First-principles data

interstitial S atom in the subsurface layers of the Si/Ti-terminated TiSi(210) slab, axes b < c < a, 1.0 S atoms/nm², most stable site up to 2.15 Å deep
functional: rev-vdW-DF2
remark: metastable, as a structure with a displaced host atom lies over 1 eV lower
height of S above the clean surface's top atoms: -1.63 Å
distance from S to the nearest Ti: 2.22 Å
distance from S to the nearest Si: 2.41 Å
Bader charge of S: -1.34 e

subsurface interstitial S under the Si-terminated PtSi(011) surface, axes b < a < c, 1.3 S atoms/nm², most stable site 2.37 to 4.73 Å deep
functional: rev-vdW-DF2
remark: metastable, as a structure with a displaced host atom lies lower
height of S above the clean surface's top atoms: -4.83 Å
distance from S to the nearest Si: 2.09 Å
distance from S to the nearest Pt: 2.31 Å
Bader charge of S: -0.74 e

single S dopant replacing a host atom 2.2 Å under the Ti(0001) surface
functional: rev-vdW-DF2
remark: magnetic, but relaxed without spin; a whole plane shifted sideways, so it may depend on the slab's size
height of S above the clean surface's top atoms: -2.54 Å
displacement of S from the lattice site: 0.58 Å
distance from S to the nearest Ti: 2.48 Å
Bader charge of S: -1.66 e
largest displacement of a host atom: 0.88 Å